Within r2SCAN, a normally bonded Si-Si pair close to the interface in SiO2-on-Si(001) model 3 (1.6 Å into the Si from interface 1, total charge +1, reaction: Si-H-Si → Si-Si + H on a nearby anion) (remark: one path at one site in one model; the products have a lower arrangement; not checked against measurements) is found to have a reverse barrier of 0.72 eV and a reaction energy (final less initial state) of 0.70 eV.
Within HSE06, a Ga dangling bond (backed by three N) near the interface of Al2O3 on Al0.25Ga0.75N(0001) (0.9 Å into the Al0.25Ga0.75N from interface 1, the Ga face, (0001), of Al0.25Ga0.75N against Al2O3, total charge 0, reaction: Ga• + H2O → Ga-OH + H) (remark: one path at one site in one model; the released atom ends up bonded, not free; not checked against measurements) is found to have a reverse barrier of 0.42 eV.
The etch step (*Si)2(*SiBr)SiBr + HBr(g) → (*Si)(*SiBr)SiBr2 + *SiH (HBr breaking the Si-Si back bond) on Si(100) 2×1 with both atoms of every dimer bearing one Br (1.18 nm² cell) was studied in ωB97M-V//r2SCAN+rVV10 (remark: r2SCAN+rVV10 missed its lab check on barriers; a higher saddle may lie on the way; other bonds change too; the product probably lies well above its usual form), where its reverse barrier equals 1.11 eV.
Within HSE06, an N vacancy near the interface of Si3N4 on the polar faces of Al0.25Ga0.75N (1.4 Å into the Al0.25Ga0.75N from interface 1, the metal face, (0001), of Al0.25Ga0.75N against Si3N4, total charge +2, reaction: H in the N vacancy → the vacancy + H on a nearby anion) (remark: one path at one site in one model; the products have a lower arrangement; not checked against measurements) is found to have a reverse barrier of 1.22 eV and a reaction energy (final less initial state) of 1.12 eV.
a dangling bond on a Ga atom back-bonded to two As and one O, near the interface between Al2O3 and GaAs(001) terminated by Ga (0.8 Å into the GaAs from interface 1, the upper cation-terminated (001) face of GaAs against Al2O3, total charge +1, reaction: Ga-H + H in a bond of the channel → bare Ga + H2) was studied in HSE06 (remark: one path at one site in one model; the bonds that change differ from those named; not checked against measurements), where its reverse barrier equals 1.12 eV.
Within rev-vdW-DF2//r2SCAN+rVV10, the etch step (*O)SiF3 + HF(g) + H2O(g) → *OH + H2O(g) + SiF4(g) (HF breaking the last Si-O back bond, with H2O as the proton's relay; once the site has reacted with 1 HF) on F-covered SiO2(0001) (α-quartz, 9.7 F/nm²) (1.44 nm² cell) (remark: r2SCAN+rVV10 missed its lab check on barriers; a higher saddle may lie on the way; the saddle covers only a later part of the step; the saddle covers only part of the step) is found to have a reverse barrier (from the adsorbed products) of 1.45 eV.
The reaction SiH2* → SiH* + H* (decomposition of an adsorbed fragment; the group's H moves to a surface Ge atom that is bonded to its site) bridging neighbouring atoms of two dimers in one row (Ge and Sn) on clean Ge(001)-(2×1) apart from the reaction site (2.56 nm² cell) was studied in RPBE//r2SCAN+rVV10 (remark: r2SCAN+rVV10 missed its lab check on barriers; other bonds change too; the surface rearranged as it relaxed), where its reverse barrier equals 0.14 eV.
host Zn-O bond close to the interface of an amorphous HfO2 film on amorphous InGaZn4O7 (0.2 Å into the amorphous HfO2 from interface 1, total charge 0, reaction: Zn-O + H2 → Zn-H + H-O) was studied in HSE06 (remark: one path at one site in one model; an end point may not be fully relaxed; not checked against measurements), where its reverse barrier equals 1.06 eV.
a normal Si-Si bond near the interface between SiO2 and Si0.75Ge0.25(001) strained to the Si lattice constant (1.6 Å into the Si0.75Ge0.25 from interface 1, total charge 0, reaction: Si-Si + H2 → Si-H + H-Si) was studied in HISS (remark: one path at one site in one model; not checked against measurements), where its reverse barrier equals 1.92 eV.
an O vacancy near the interface of amorphous Al2O3 on amorphous In3GaZn2O8 (1.4 Å into the amorphous Al2O3 from interface 2, total charge 0, reaction: the O vacancy + H2 → 2 H on its cations) was studied in r2SCAN (remark: one path at one site in one model; not checked against measurements), where its reverse barrier equals 2.29 eV.
oxygen vacancy near the a-HfO2/a-InGaZnO4 interface (5.7 Å into the amorphous HfO2 from interface 1, total charge +2, reaction: H in the O vacancy + H on a nearby anion → the vacancy + H2) was studied in HSE06 (remark: one path at one site in one model; the products have a lower arrangement; not checked against measurements), where its reverse barrier equals 0.26 eV.
The reaction Hf(NMe2)4 → Hf(NMe2)3* + NMe2* (dissociative adsorption) on bare bixbyite In2O3(111) (1.78 nm² cell) was studied in RPBE//r2SCAN+rVV10 (remark: r2SCAN+rVV10 missed its lab check on barriers; a higher saddle may lie on the way; charge probably enters the slab's conduction band, so it's sensitive to the k-mesh and method; the saddle covers only a later part of the step), where its reverse barrier equals 0.60 eV.
Within RPBE, an O vacancy near the a-Al2O3/c-In2O3(001) (bixbyite) interface (2.4 Å into the bixbyite In2O3 from interface 1, total charge 0, reaction: the O vacancy + H2 → 2 H on its cations) (remark: one path at one site in one model; the products have a lower arrangement; not checked against measurements) is found to have a reverse barrier of 1.19 eV and a reaction energy (final less initial state) of -0.71 eV.
Within HSE06, a Ga dangling bond back-bonded to three N atoms near the HfO2/GaN(0001) interface (0.7 Å into the GaN from interface 1, the Ga face, (0001), of GaN against HfO2, total charge 0, reaction: Ga• + H2 → Ga-H + H) (remark: one path at one site in one model; the end was held apart, and is no minimum; the released atom ends up bonded, not free; a doubtful saddle; no saddle lies above both ends; not checked against measurements) is found to have a reverse barrier of 0.00 eV.
Within HSE06, a silicon dangling bond back-bonded to three carbon atoms near the interface of SiO2 on the polar basal faces of 4H-SiC (model #3) (0.6 Å into the 4H-SiC from interface 1, the Si face, (0001), of 4H-SiC against SiO2, total charge +1, reaction: Si-H + H on an anion → bare Si + H2) (remark: one path at one site in one model; this method missed its lab check) is found to have a reverse barrier of 0.45 eV.
Within r2SCAN+rVV10, the ligand transfer F* + BCl3 → Cl* + BFCl2, which hands Cl to a top Sc atom (originally bonded to 5 F) on ScF3(100) surface at its five-coordinated site (1.62 nm² cell) (remark: this method missed its lab check on barriers; a higher saddle may lie on the way; a lower path may exist; the saddle covers only part of the step) is found to have a reverse barrier (from the adsorbed products) of 0.83 eV.
Within HSE06-D3(BJ)//r2SCAN+rVV10 with a ωB97M-V cluster correction, the etch step (*Ge)(*GeH)2GeH + HCl(g) → (*Ge)(*GeH)2GeCl + H2(g) (HCl replacing H) on Ge(110) with a single hydrogen atom chemisorbed on each first-layer germanium atom (1.36 nm² cell) (remark: r2SCAN+rVV10 missed its lab check on barriers; a state may be no true minimum) is found to have a reverse barrier (from the adsorbed products) of 2.09 eV.
Within HISS, V_O near an interface of HfO2/SiO2/Si(001) (0.8 Å into the amorphous SiO2 from interface 3, the second interface of SiO2 with HfO2, total charge +1, reaction: H in the O vacancy → the vacancy + H on a nearby anion) (remark: one path at one site in one model; the products have a lower arrangement; not checked against measurements) is found to have a reverse barrier of 0.42 eV and a reaction energy (final less initial state) of 1.73 eV.
Within r2SCAN, a Si dangling bond (backed by two Ge and one O) near the interface of HfO2/SiO2 on Si0.75Ge0.25(001) strained to Si (0.4 Å into the Si0.75Ge0.25 from interface 4, the lower (001) face of Si0.75Ge0.25 against SiO2, total charge 0, reaction: Si-H + NH3 → Si-NH2 + H2) (remark: one path at one site in one model; the products have a lower arrangement; not checked against measurements) is found to have a reverse barrier of 1.41 eV and a reaction energy (final less initial state) of 1.34 eV.
a near-interface N dangling bond back-bonded to two Si for Si4O5N2 on Si(001) (4.6 Å into the amorphous Si4O5N2 from interface 2, total charge 0, reaction: N-H + H′2 → N-H′ + HH′) was studied in RPBE (remark: one path at one site in one model; not checked against measurements), where its reverse barrier equals 2.94 eV.
Within RPBE//r2SCAN+rVV10, the reaction CH3* + H* → CH4(g) (recombinative desorption) at two neighbouring atoms of a step's edge (Ge-CH3 and Ge-H) on otherwise H-covered Si(001)-2×1 with unrebonded SB steps (4.73 nm² cell) (remark: r2SCAN+rVV10 missed its lab check on barriers; a spin crossing wasn't calculated; a state with two lone dangling bonds may have a lower, spin-polarized form; its electronic state is in doubt) is found to have a reverse barrier (from the adsorbed products) of 1.55 eV.
Within r2SCAN, trivalent Si center back-bonded to two N atoms and one O atom near the Si(001)/Si2N2O interface (3.5 Å into the amorphous Si2N2O from interface 1, total charge 0, reaction: Si-H + HF → Si-F + H2) (remark: one path at one site in one model; the products have a lower arrangement; not checked against measurements) is found to have a reverse barrier of 1.85 eV and a reaction energy (final less initial state) of -0.43 eV.
Within HSE06-D3(BJ)//r2SCAN+rVV10, the ligand transfer F* + HBr → Br* + HF, which hands Br to a top Zn atom (originally bonded to 4 F and 1 O) on fluorinated ZnO(10-10) in the wurtzite structure, 11.9×10¹⁴ F/cm² (1.34 nm² cell) (remark: r2SCAN+rVV10 missed its lab check on barriers; a higher saddle may lie on the way; the saddle covers only a later part of the step; the saddle covers only part of the step; the surface is metastable, as it has a lower form) is found to have a reverse barrier (from the adsorbed products) of 0.73 eV.
a near-interface N dangling bond back-bonded to three Ga atoms in Al2O3/GaN(0001) (1.1 Å into the GaN from interface 2, the N face, (000-1), of GaN against Al2O3, total charge 0, reaction: N• + H2 → N-H + H) was studied in HSE06 (remark: one path at one site in one model; the released atom ends up bonded, not free; a doubtful saddle; no saddle lies above both ends; not checked against measurements), where its reverse barrier equals 0.84 eV.